Computed values

Ir5Co intermetallic (No. 6) by PET-OMat-S (machine-learned potential) → volume 14.1 Å³ per atom
Zr3SSe5 (No. 156) by r²SCAN+D3(BJ) → calculated widest gap near the Fermi level 0.659 eV, calculated gap between filled and empty levels 0.659 eV
GeSe2 (No. 122), neutral germanium monovacancy, 30-site supercell, μ_Ge at the Ge-rich limit by r²SCAN → formation energy 2.39 eV
In2GaAs2Sb (No. 164), germanium substituting for gallium, sublattice concentration 1/4 by PET-OMat-S (machine-learned potential) → substitution energy 0.25 eV
In7NP6 (Imm2), neutral P-on-In antisite (site 4 of 4), 28-atom cell, from the pure elements by HSE06 (remark: doubtful: it includes the strain energy of another functional's geometry) → formation energy 1.60 eV
Be3Mn4Si3O12Se (No. 218) by HSE06 (remark: not the ground state) → density 3.438 g/cm³, mean distance to the nearest neighbour 1.747 Å, lattice constant a 8.347 Å, mean distance from Se to its 4 nearest neighbours 2.571 Å
In5N2As2Sb (No. 8), neutral indium monovacancy (site 1 of 5), 30-atom simulation cell by HSE06 → density of states within about 0.4 eV of the Fermi level 0.228 states/eV per atom
Ba2N2At (C2/c), (010) surface, 4.4 Å film by r²SCAN (remark: doubtful) → density of states within about 0.2 eV of the Fermi level 0.363 states/eV per atom
Pt2Cu intermetallic (No. 139), (001) face, t_film = 5.6 Å by PBEsol → surface energy 2.23 J/m²
Tl3ClBr2 (No. 71), (001) face, t_film = 13.7 Å by r²SCAN → calculated smallest direct gap 3.040 eV
Cr3Co intermetallic (No. 63), (001) face, t_film = 8.0 Å by PBEsol (remark: doubtful) → density of states within about 0.2 eV of the Fermi level 1.259 states/eV per atom, spin polarisation near the Fermi level 30.80 %, largest spin moment on one atom 1.321 μB
BaSr3N2FBr (No. 10) by SevenNet-0+D3(BJ) (machine-learned potential) → bulk modulus 49 GPa
Hg4ZnS5 (I-4m2), (100) surface, 8.1 Å film by PBEsol → electron affinity 4.74 eV
Ti2GaC MAX phase, (11-20) face, t_film = 7.6 Å by r²SCAN → work function 3.07 eV
TaNb4Ga3 intermetallic (No. 140) by GAM (remark: doubtful: it includes the strain energy of another functional's geometry) → formation energy -0.45 eV per atom
orthorhombic LaGaO3 (Pnma), Pr substituting for La, 1 in 8 by PBEsol → calculated widest gap near the Fermi level 2.512 eV, calculated gap between filled and empty levels 0.172 eV [measured: undoped LaGaO3 (orthorhombic perovskite, Pnma): band gap = 4.4 eV]
Te2As2S (R-3m), sheet, 1 layer by HSE12s → calculated band gap 1.37 eV
ordered In0.5Al0.5As (No. 156), (11-20) face, t_film = 8.3 Å by HSE06 → calculated smallest direct gap 2.189 eV
Rh4CuZnGa2 intermetallic (No. 123), neutral rhodium antisite on the zinc site, 32-atom simulation cell by r²SCAN → mean outward shift of the defect site's first shell of neighbours 0.015 Å, largest shift of a host atom 0.016 Å
CsNa2Bi (Fm-3m), (110) surface, 8.6 Å film by LDA → calculated band gap 0.00 eV
InGa4P4As (No. 160), (11-20) face, t_film = 3.9 Å by HSE06 → ionization potential 5.96 eV
Yb5Si3 (ytterbium silicide) (No. 193), (10-11) face, t_film = 11.9 Å by PBEsol → work function 2.82 eV
Al6PAs5 (C2), (100) surface, 12.0 Å film by LDA → electron affinity 4.57 eV
Ta10W intermetallic (No. 12), (100) face, t_film = 17.5 Å by HSE12s → calculated band gap 0.00 eV
Sb2OS2 (P4/nmm) by r²SCAN+D3(BJ) → calculated band gap 0.32 eV
Ba4SrGaAl5 intermetallic (No. 187), zinc substituting for gallium, sublattice concentration 1/4 by HSE06 → substitution energy 0.54 eV
Y3CuZn2 (P4/mmm) by LDA → density of states within about 0.2 eV of the Fermi level 1.032 states/eV per atom
Cd2ZnSeTe2 (Cmc21) by WC (remark: doubtful: it includes the strain energy of another functional's geometry) → formation energy -0.39 eV per atom
Cd2SnO4 (Pbam), Ga substituting for Cd, 1 in 8 by r²SCAN → lattice constant a 5.503 Å, lattice constant b 10.05 Å, lattice constant c 3.203 Å, mean distance from the doped site to its 6 nearest neighbours 2.176 Å, change in volume per atom -0.240 %
Na3H2I, (100) film, about 9 Å thick (on the ordered crystal's own axes), with K for the outermost Na by HSE06 → electron affinity 0.69 eV
In3AlGa2Sb6 (indium aluminum gallium antimonide) (No. 157) by LDA → bulk modulus 50 GPa
La4Zn3Ga (R-3m), (11-20) surface, 7.8 Å film by HSE06 (remark: doubtful: it includes the strain energy of another functional's geometry) → surface energy 0.82 J/m²